Simulation summary

HSE06+D3(BJ) run on V_O near the interface of amorphous Al2O3 deposited on monolayer WSe2, 3.2 Å into the amorphous Al2O3 from interface 1, total charge +1, reaction: H in the O vacancy → the vacancy + H on a nearby anion (remark: one path at one site in one model; an end point may not be fully relaxed; may include a change elsewhere in the stack; the path dips below its end; not checked against measurements) finished: reaction energy ΔE_r (E_FS − E_IS) = 2.23 eV
HISS run on N3≡Ga• dangling bond near the SiO2/Al0.25Ga0.75N polar-face interfaces, 0.6 Å into the Al0.25Ga0.75N from interface 1, the metal face, (0001), of Al0.25Ga0.75N against SiO2, total charge 0, reaction: among the atoms of Ga• + HF, a step that breaks F-H and forms Al-F and O-H (remark: one path at one site in one model; an end point may not be fully relaxed; the start is hardly a minimum; the path dips below its end; not checked against measurements) finished: reaction energy ΔE_r (E_FS − E_IS) = -1.17 eV